DFT (r2SCAN) predicts that alpha-CsHF₂ has a centre of the filled Cs p states of -4.30 eV. DFT (r2SCAN) gives elpasolite YNaCs₂F₆ in No. 225 a centre of the filled Cs p states of -4.16 eV. DFT (r2SCAN) predicts that CsBF₄ in No. 137 has a centre of the filled Cs p states of -3.43 eV and an empty range of energy above the Cs p band of 1.30 eV. DFT-PBE gives ZrCs₂F₆ in No. 164 a centre of the filled Cs p states of -4.06 eV. DFT (r2SCAN) predicts that Hf₂Cs₃F₁₁ in No. 139 has a centre of the filled Cs p states of -3.88 eV.